DFT results

[r2SCAN meta-GGA] orthorhombic WTa3B4 (space group No. 38): unscreened free-carrier plasma energy ħω_p = 5.46 eV, unscreened plasma energy (minimum over polarisation directions) = 4.80 eV, −Re(ε)/Im(ε) at a wavelength of 633 nm = 0.06, absorptance averaged over the solar spectrum in the opaque limit = 41 %, fraction of daylight transmitted by a 10-nm-thick film = 23 %, mean imaginary dielectric constant ε₂ due to interband transitions at wavelengths of 800 to 2500 nm = 31
[r2SCAN meta-GGA] tetragonal InNi2Lu2 (space group No. 127): unscreened free-carrier plasma energy ħω_p = 3.90 eV, unscreened plasma energy (minimum over polarisation directions) = 3.48 eV, energy of the lowest plasmon mode = 14.25 eV, −Re(ε)/Im(ε) at a wavelength of 633 nm = 0.19, absorptance averaged over the solar spectrum in the opaque limit = 37 %, fraction of daylight transmitted by a 10-nm-thick film = 26 %
[r2SCAN meta-GGA] monoclinic Zn3Pt4Mg2 (space group No. 12): unscreened free-carrier plasma energy ħω_p = 5.98 eV, unscreened plasma energy (minimum over polarisation directions) = 4.76 eV, energy of the lowest plasmon mode = 15.92 eV, −Re(ε)/Im(ε) at a wavelength of 633 nm = 0.42, absorptance averaged over the solar spectrum in the opaque limit = 33 %, fraction of daylight transmitted by a 10-nm-thick film = 28 %
[r2SCAN meta-GGA] ScAu8Ga2 (space group C2/m): unscreened free-carrier plasma energy ħω_p = 4.05 eV, unscreened plasma energy (minimum over polarisation directions) = 3.29 eV, energy of the lowest plasmon mode = 10.81 eV, −Re(ε)/Im(ε) at a wavelength of 633 nm = 0.38, absorptance averaged over the solar spectrum in the opaque limit = 33 %, fraction of daylight transmitted by a 10-nm-thick film = 17 %
[r2SCAN meta-GGA] orthorhombic Zn6Pd5Mg (space group No. 71): unscreened free-carrier plasma energy ħω_p = 6.21 eV, unscreened plasma energy (minimum over polarisation directions) = 5.26 eV, energy of the lowest plasmon mode = 10.82 eV, −Re(ε)/Im(ε) at a wavelength of 633 nm = 1.4, absorptance averaged over the solar spectrum in the opaque limit = 28 %, fraction of daylight transmitted by a 10-nm-thick film = 47 %
[r2SCAN meta-GGA] Pd5Au4In (space group P4/mmm): unscreened free-carrier plasma energy ħω_p = 5.16 eV, unscreened plasma energy (minimum over polarisation directions) = 4.80 eV, −Re(ε)/Im(ε) at a wavelength of 633 nm = 0.61, absorptance averaged over the solar spectrum in the opaque limit = 34 %, fraction of daylight transmitted by a 10-nm-thick film = 30 %, width of the hyperbolic frequency range = 0.00 eV
[r2SCAN meta-GGA] tetragonal Al9Cu2Ba (space group No. 141): unscreened free-carrier plasma energy ħω_p = 4.48 eV, unscreened plasma energy (minimum over polarisation directions) = 3.95 eV, energy of the lowest plasmon mode = 13.31 eV, −Re(ε)/Im(ε) at a wavelength of 633 nm = 1.0, absorptance averaged over the solar spectrum in the opaque limit = 22 %, fraction of daylight transmitted by a 10-nm-thick film = 15 %
[r2SCAN meta-GGA] LaRh2Al2 (space group I4/mmm): unscreened free-carrier plasma energy ħω_p = 4.96 eV, unscreened plasma energy (minimum over polarisation directions) = 4.18 eV, energy of the lowest plasmon mode = 14.22 eV, −Re(ε)/Im(ε) at a wavelength of 633 nm = 0.06, absorptance averaged over the solar spectrum in the opaque limit = 36 %, fraction of daylight transmitted by a 10-nm-thick film = 24 %